Computed values

With r²SCAN+rVV10, we obtain for KNaSe3 (Cmc21) a mean Bader basin volume (K) of 20.6 Å³, a mean Bader basin volume (Na) of 10.5 Å³ and a mean Bader basin volume (Se) of 34.7 Å³.

Calculations on orthorhombic Sr$_{2}$NiZn$_{3}$ (Pmm2) with r²SCAN yield a mean Bader basin volume (Sr) of 20.6 Å³, a mean Bader basin volume (Ni) of 24.4 Å³ and a mean Bader basin volume (Zn) of 25.7 Å³.

Calculations on hexagonal SmPdPb (P$\bar{6}$2m) with r²SCAN yield a mean Bader basin volume (Sm) of 19.5 Å³, a mean Bader basin volume (Pd) of 23.7 Å³ and a mean Bader basin volume (Pb) of 27.0 Å³.

With r²SCAN, we obtain for orthorhombic Hf$_{6}$In$_{5}$Sb (Cmmm) a mean Bader basin volume (Hf) of 18.4 Å³, a mean Bader basin volume (In) of 23.9 Å³ and a mean Bader basin volume (Sb) of 27.6 Å³.

Calculations on orthorhombic TaCoAu (Cmcm) with r²SCAN yield a mean Bader basin volume (Ta) of 13.9 Å³, a mean Bader basin volume (Co) of 12.6 Å³ and a mean Bader basin volume (Au) of 19.3 Å³.

With r²SCAN, we obtain for monoclinic Y$_{2}$Sc$_{3}$Se$_{6}$ (C2/m) a mean Bader basin volume (Y) of 15.4 Å³, a mean Bader basin volume (Sc) of 11.4 Å³ and a mean Bader basin volume (Se) of 32.2 Å³.

Calculations on YScMo2C3 (Cm) with r²SCAN yield a mean Bader basin volume (Y) of 14.1 Å³, a mean Bader basin volume (Sc) of 10.7 Å³, a mean Bader basin volume (Mo) of 16.3 Å³ and a mean Bader basin volume (C) of 13.6 Å³.

Calculations on monoclinic ZrAu$_{5}$ (C2/m) with r²SCAN yield a mean Bader basin volume (Zr) of 12.8 Å³ and a mean Bader basin volume (Au) of 19.3 Å³.

Calculations on cubic ZnIr$_{2}$Se$_{4}$ (Fd$\bar{3}$m) with r²SCAN yield a mean Bader basin volume (Zn) of 16.5 Å³, a mean Bader basin volume (Ir) of 17.3 Å³ and a mean Bader basin volume (Se) of 23.4 Å³.

With r²SCAN+U, we obtain for monoclinic CuMgP$_{4}$O$_{12}$ (C2/c) a mean Bader basin volume (Cu) of 8.8 Å³, a mean Bader basin volume (Mg) of 4.7 Å³, a mean Bader basin volume (P) of 2.8 Å³ and a mean Bader basin volume (O) of 15.4 Å³.

With r²SCAN, we obtain for hexagonal Cs$_{2}$HgF$_{6}$ (P6$_{3}$mc) a mean Bader basin volume (Cs) of 34.0 Å³, a mean Bader basin volume (Hg) of 13.8 Å³ and a mean Bader basin volume (F) of 16.4 Å³.

Calculations on leonardsenite (MgAlF$_{5}$·2H$_{2}$O) with r²SCAN yield a mean Bader basin volume (Mg) of 4.5 Å³, a mean Bader basin volume (Al) of 3.0 Å³, a mean Bader basin volume (O) of 17.5 Å³, a mean Bader basin volume (H) of 1.8 Å³ and a mean Bader basin volume (F) of 13.6 Å³.

Calculations on tetragonal ScRh$_{4}$CuGa$_{2}$ (P4/mmm) with r²SCAN yield a mean Bader basin volume (Sc) of 9.1 Å³, a mean Bader basin volume (Rh) of 16.9 Å³, a mean Bader basin volume (Cu) of 10.7 Å³ and a mean Bader basin volume (Ga) of 11.8 Å³.

Calculations on monoclinic La$_{7}$Ru$_{4}$C$_{9}$ (C2/m) with r²SCAN yield a mean Bader basin volume (La) of 22.1 Å³, a mean Bader basin volume (Ru) of 21.8 Å³ and a mean Bader basin volume (C) of 13.5 Å³.

Calculations on triclinic C$_{5}$H$_{8}$BrIN$_{2}$OS (P$\bar{1}$) with r²SCAN+rVV10 yield a mean Bader basin volume (C) of 7.7 Å³, a mean Bader basin volume (H) of 5.7 Å³, a mean Bader basin volume (O) of 18.5 Å³, a mean Bader basin volume (N) of 13.4 Å³, a mean Bader basin volume (S) of 29.3 Å³ and a mean Bader basin volume (I) of 42.5 Å³.

With r²SCAN, we obtain for La2Ir2Ag (Immm) a mean Bader basin volume (La) of 21.3 Å³, a mean Bader basin volume (Ir) of 25.0 Å³ and a mean Bader basin volume (Ag) of 21.4 Å³.

With r²SCAN, we obtain for orthorhombic Cu$_{2}$HfGe (Cmcm) a mean Bader basin volume (Cu) of 13.9 Å³, a mean Bader basin volume (Hf) of 14.1 Å³ and a mean Bader basin volume (Ge) of 17.4 Å³.

Calculations on monoclinic KPbPSe$_{4}$ (P2$_{1}$/m) with r²SCAN+rVV10 yield a mean Bader basin volume (K) of 22.0 Å³, a mean Bader basin volume (Pb) of 25.0 Å³, a mean Bader basin volume (P) of 14.3 Å³ and a mean Bader basin volume (Se) of 34.8 Å³.

Calculations on SrGa2Se4 (I422) with r²SCAN+rVV10 yield a mean Bader basin volume (Sr) of 20.1 Å³, a mean Bader basin volume (Ga) of 13.5 Å³ and a mean Bader basin volume (Se) of 33.9 Å³.

With r²SCAN, we obtain for cubic Ba$_{2}$CaWO$_{6}$ a mean Bader basin volume (Ba) of 23.1 Å³, a mean Bader basin volume (Ca) of 10.7 Å³, a mean Bader basin volume (W) of 8.4 Å³ and a mean Bader basin volume (O) of 13.8 Å³.

Calculations on monoclinic EuPd$_{2}$(SO$_{4}$)$_{4}$ (C2/m) with r²SCAN yield a mean Bader basin volume (Eu) of 15.8 Å³, a mean Bader basin volume (Pd) of 17.9 Å³, a mean Bader basin volume (S) of 3.5 Å³ and a mean Bader basin volume (O) of 14.8 Å³.

With r²SCAN, we obtain for rhombohedral Hf$_{3}$NbC$_{2}$N$_{2}$ (R$\bar{3}$m) a mean Bader basin volume (Hf) of 11.0 Å³, a mean Bader basin volume (Nb) of 11.2 Å³, a mean Bader basin volume (C) of 12.5 Å³ and a mean Bader basin volume (N) of 12.4 Å³.

With r²SCAN+rVV10, we obtain for triclinic Ag$_{2}$HgPdCl$_{6}$ (P$\bar{1}$) a mean Bader basin volume (Ag) of 18.6 Å³, a mean Bader basin volume (Hg) of 22.3 Å³, a mean Bader basin volume (Pd) of 16.6 Å³ and a mean Bader basin volume (Cl) of 26.2 Å³.

Calculations on triclinic C$_{13}$H$_{9}$AlBCl$_{6}$N (P$\bar{1}$) with r²SCAN+rVV10 yield a mean Bader basin volume (N) of 12.8 Å³, a mean Bader basin volume (H) of 6.2 Å³, a mean Bader basin volume (Al) of 4.5 Å³, a mean Bader basin volume (B) of 2.4 Å³, a mean Bader basin volume (C) of 10.6 Å³ and a mean Bader basin volume (Cl) of 34.2 Å³.

Calculations on monoclinic Ba$_{2}$PaPuO$_{6}$ (P2$_{1}$/c) with r²SCAN+U yield a mean Bader basin volume (Ba) of 24.3 Å³, a mean Bader basin volume (Pa) of 15.6 Å³, a mean Bader basin volume (Pu) of 18.1 Å³ and a mean Bader basin volume (O) of 15.3 Å³.

Calculations on monoclinic Cs$_{5}$AgF$_{6}$ (C2/m) with r²SCAN yield a mean Bader basin volume (Cs) of 35.2 Å³, a mean Bader basin volume (Ag) of 25.0 Å³ and a mean Bader basin volume (F) of 17.3 Å³.

Calculations on CaY4S4 (C2/m) with r²SCAN yield a mean Bader basin volume (Ca) of 12.6 Å³, a mean Bader basin volume (Y) of 20.9 Å³ and a mean Bader basin volume (S) of 28.1 Å³.

Calculations on Y2BiAs (P63/mmc) with r²SCAN+rVV10 yield a mean Bader basin volume (Y) of 16.5 Å³, a mean Bader basin volume (Bi) of 42.9 Å³ and a mean Bader basin volume (As) of 35.5 Å³.

Calculations on orthorhombic SrAg$_{5}$In$_{2}$ (Immm) with r²SCAN yield a mean Bader basin volume (Sr) of 20.8 Å³, a mean Bader basin volume (Ag) of 22.7 Å³ and a mean Bader basin volume (In) of 24.2 Å³.

Calculations on rhombohedral MgSiB (R3m) with r²SCAN yield a mean Bader basin volume (Mg) of 6.1 Å³, a mean Bader basin volume (Si) of 14.9 Å³ and a mean Bader basin volume (B) of 21.0 Å³.

Calculations on trigonal Rb$_{3}$YbV$_{2}$O$_{8}$ (P$\bar{3}$m1) with r²SCAN yield a mean Bader basin volume (Rb) of 25.2 Å³, a mean Bader basin volume (Yb) of 12.3 Å³, a mean Bader basin volume (V) of 7.4 Å³ and a mean Bader basin volume (O) of 17.3 Å³.

With r²SCAN, we obtain for Rb2Tl3NpO6 (C2/m) a mean Bader basin volume (Rb) of 25.2 Å³, a mean Bader basin volume (Tl) of 30.6 Å³, a mean Bader basin volume (Np) of 13.4 Å³ and a mean Bader basin volume (O) of 15.2 Å³.